Formula	Symmetry	System	Theory	Result
Zr3NiO	Cmcm	+1% biaxial strain in the (001) plane	r2SCAN meta-GGA	largest Ni–ligand distance in the first coordination shell 2.685 Å; out-of-plane strain normal to (001) -0.685 %
orthorhombic NiGe	Pnma	-	r2SCAN meta-GGA	largest Ni–ligand distance in the first coordination shell 2.833 Å
NiCu2Sn4	C2/m	+2% uniaxial strain along [001]	r2SCAN meta-GGA	largest Ni–ligand distance in the first coordination shell 2.816 Å; avg. transverse strain εT -0.675 %
Na2NiZnO4	P2/m	+2.4% uniaxial strain along [100]	r2SCAN meta-GGA	largest Ni–ligand distance in the first coordination shell 1.926 Å; avg. transverse strain εT -0.556 %
B33 NiTi	Cmcm	-	r2SCAN meta-GGA	largest Ni–ligand distance in the first coordination shell 2.898 Å
CoNiAgIr	Pmm2	+0.5% uniaxial strain along [010]	r2SCAN meta-GGA	largest Ni–ligand distance in the first coordination shell 3.038 Å; avg. transverse strain εT -0.171 %
NiCuAl	Cmcm	-1.2% biaxial strain in the (010) plane	r2SCAN meta-GGA	largest Ni–ligand distance in the first coordination shell 3.029 Å; out-of-plane strain normal to (010) 0.927 %
Nb8Ni3Ru	C2/m	-3% biaxial strain in the (001) plane	r2SCAN meta-GGA	largest Ni–ligand distance in the first coordination shell 2.832 Å; out-of-plane strain normal to (001) 3.439 %
Ni3Sn4	C2/m	at 15 GPa	r2SCAN meta-GGA	largest Ni–ligand distance in the first coordination shell 2.648 Å; (V − V0)/V0 -9.834 %
orthorhombic FeMn2Ni	Pmm2	at 6 GPa	r2SCAN meta-GGA	largest Ni–ligand distance in the first coordination shell 2.486 Å; (V − V0)/V0 -1.919 %
orthorhombic Nb3Ni2Ta	Amm2	-2.4% biaxial strain in the (100) plane	r2SCAN meta-GGA	largest Ni–ligand distance in the first coordination shell 2.769 Å; out-of-plane strain normal to (100) 4.051 %
B31 nickel monosilicide	-	-	r2SCAN meta-GGA	largest Ni–ligand distance in the first coordination shell 2.695 Å
Pt2Mo-type VNi2	Immm	-0.8% biaxial strain in the (010) plane	r2SCAN meta-GGA	largest Ni–ligand distance in the first coordination shell 2.522 Å; out-of-plane strain normal to (010) 1.089 %
monoclinic Ag2NiO4Pt	P2/m	-1.5% uniaxial strain along [010]	HSE06 hybrid DFT	largest Ni–ligand distance in the first coordination shell 1.880 Å; avg. transverse strain εT 0.337 %
orthorhombic GaNi2Y2	Immm	+1.5% biaxial strain in the (001) plane	r2SCAN meta-GGA	largest Ni–ligand distance in the first coordination shell 2.962 Å; out-of-plane strain normal to (001) -1.522 %
WNi2	Immm	-1% biaxial strain in the (001) plane	r2SCAN meta-GGA	largest Ni–ligand distance in the first coordination shell 2.616 Å; out-of-plane strain normal to (001) 0.752 %